formula	case	functional	remark	result
a-InGaZnO4 model prepared by cooling at 270 K/ps	Zn atom (bonded to 3 O and 1 H; to 4 O without the defect; 1.76 Å from the defect) at an O vacancy holding one H (charge -1; as H on metal; the missing O was bonded to 1 In, 1 Ga and 2 Zn; nearest metals Ga at 1.9 Å, Zn at 2.1 Å, In at 2.3 Å, Ga at 2.4 Å and Zn at 2.5 Å)	LAK on r²SCAN geometries	such values missed their lab check; a learned potential made the glass; metals trap two of the electrons, and in HSE06 such forms are almost never as stable as charge +1	⁶⁷Zn quadrupole coupling C_Q (eQV_zz/h) -16.1 MHz
Ga-Zn-O in the amorphous phase (Ga:Zn at. ratio 1:5)	Zn atom (bonded to 4 O; 2.63 Å from the defect) at interstitial H (charge -1; as a hydroxyl; nearest metals Zn at 2.4 Å, Zn at 2.4 Å, Zn at 2.6 Å, Zn at 2.6 Å and Zn at 3.3 Å)	HSE06 on r²SCAN geometries	such values missed their lab check; a learned potential made the glass; it may ionize in a larger cell; metals trap two of the electrons, and in HSE06 such forms are almost never as stable as charge +1; includes a lasting rearrangement of the glass	⁶⁷Zn quadrupole coupling C_Q (eQV_zz/h) -20.7 MHz
In-Zn-O in the amorphous phase (In:Zn at. ratio 1:5)	Zn atom (neighbours O at 1.88, 1.88 and 1.94 Å; nearest metal Zn at 2.78 Å; 2.52 Å from the defect) at an O vacancy (charge +2; the missing O was bonded to 4 Zn; nearest metals Zn at 2.1 Å, Zn at 2.5 Å, Zn at 2.6 Å, Zn at 2.7 Å and Zn at 3.7 Å)	LAK on r²SCAN geometries	such values missed their lab check; a learned potential made the glass; includes a lasting rearrangement of the glass	⁶⁷Zn quadrupole coupling C_Q (eQV_zz/h) 43.6 MHz; quadrupolar asymmetry 0.38
non-crystalline In–Ga–Zn oxide with [In]:[Ga]:[Zn] = 2:1:1	Zn atom (neighbours O at 1.93, 2.00 and 2.02 Å; H at 1.70 Å; nearest metal Zn at 2.72 Å; 1.7 Å from the defect) at an O vacancy holding one H (charge -1; as H on metal; the missing O was bonded to 1 In, 1 Ga and 1 Zn; nearest metals Zn at 1.9 Å, In at 2.2 Å, Ga at 2.4 Å, Ga at 3.0 Å and Ga at 3.4 Å)	r2SCAN	such values missed their lab check; a learned potential made the glass; metals trap two of the electrons, and in HSE06 such forms are almost never as stable as charge +1; includes a lasting rearrangement of the glass	⁶⁷Zn quadrupole coupling C_Q (eQV_zz/h) 18.3 MHz; quadrupolar asymmetry 0.88